First-principles data

r2SCAN gives AlAu3Mg2 [Cmmm] a hyperbolic window width of 0.00 eV and a mean imaginary part of the interband dielectric function from 800 to 2500 nm of 44.
r2SCAN gives Ga3Ir2Ba3 [Cmcm] a hyperbolic window width of 0.00 eV and a mean imaginary part of the interband dielectric function from 800 to 2500 nm of 32.
r2SCAN predicts that In3Pt4La2 [Cmce] has a hyperbolic window width of 0.00 eV and a mean imaginary part of the interband dielectric function from 800 to 2500 nm of 43.
r2SCAN gives Al8Ni4Mg [I4/mmm] a hyperbolic window width of 0.00 eV and a mean imaginary part of the interband dielectric function from 800 to 2500 nm of 47.
r2SCAN predicts that InZn4Ni5 [P4/mmm] has a hyperbolic window width of 0.00 eV and a mean imaginary part of the interband dielectric function from 800 to 2500 nm of 24.
r2SCAN predicts that InAuMgCa [C2/m] has a hyperbolic window width of 0.00 eV and a mean imaginary part of the interband dielectric function from 800 to 2500 nm of 35.
r2SCAN gives AlAuNb2 [P4/mmm] a hyperbolic window width of 0.00 eV and a mean imaginary part of the interband dielectric function from 800 to 2500 nm of 39.
r2SCAN predicts that Zn9Ni6LaCa2 [P6/mmm] has a hyperbolic window width of 0.00 eV and a mean imaginary part of the interband dielectric function from 800 to 2500 nm of 34.
r2SCAN gives SnZn2AuSr [Imm2] a hyperbolic window width of 0.00 eV and a mean imaginary part of the interband dielectric function from 800 to 2500 nm of 24.
r2SCAN gives Ga3Zn4CuCa2 [P-4m2] a hyperbolic window width of 0.00 eV and a mean imaginary part of the interband dielectric function from 800 to 2500 nm of 32.
r2SCAN predicts that Ti3Nb [I4/mmm] has a hyperbolic window width of 0.00 eV and a mean imaginary part of the interband dielectric function from 800 to 2500 nm of 51.
r2SCAN predicts that ThCr2Si2-type Ni2PrAs2 [I4/mmm] has a hyperbolic window width of 0.00 eV and a mean imaginary part of the interband dielectric function from 800 to 2500 nm of 31.
r2SCAN predicts that Pd8Hf [I4/mmm] has a hyperbolic window width of 0.00 eV and a mean imaginary part of the interband dielectric function from 800 to 2500 nm of 39.
r2SCAN gives Ba2Pt2In3 [C2/m] a hyperbolic window width of 0.00 eV and a mean imaginary part of the interband dielectric function from 800 to 2500 nm of 28.
r2SCAN gives Sc6C2AsSe3 [C2/m] a hyperbolic window width of 0.00 eV and a mean imaginary part of the interband dielectric function from 800 to 2500 nm of 1.2.
r2SCAN gives Zn5Ag4Cu [P4/mmm] a hyperbolic window width of 0.00 eV and a mean imaginary part of the interband dielectric function from 800 to 2500 nm of 8.3.
r²SCAN+rVV10 gives La4As3Se [I4/mmm] a hyperbolic window width of 0.00 eV and a mean imaginary part of the interband dielectric function from 800 to 2500 nm of 0.71.
r2SCAN gives Al11CoLa [C2/m] a hyperbolic window width of 0.00 eV and a mean imaginary part of the interband dielectric function from 800 to 2500 nm of 78.
r2SCAN predicts that GaNi3Y4 [Pmm2] has a hyperbolic window width of 0.00 eV and a mean imaginary part of the interband dielectric function from 800 to 2500 nm of 41.
r2SCAN predicts that Sc3AgAu2 [P4/mmm] has a hyperbolic window width of 0.00 eV and a mean imaginary part of the interband dielectric function from 800 to 2500 nm of 17.
r²SCAN+rVV10 predicts that Hf4InS8 [R-3m] has a hyperbolic window width of 0.59 eV and a mean imaginary part of the interband dielectric function from 800 to 2500 nm of 0.86.
r2SCAN predicts that Ga2RhSr2 [C2/m] has a hyperbolic window width of 0.00 eV and a mean imaginary part of the interband dielectric function from 800 to 2500 nm of 32.
r2SCAN gives GaPtTb [Pnma] a hyperbolic window width of 0.00 eV and a mean imaginary part of the interband dielectric function from 800 to 2500 nm of 41.
r2SCAN gives La2Pt8Sn [Amm2] a hyperbolic window width of 0.00 eV and a mean imaginary part of the interband dielectric function from 800 to 2500 nm of 44.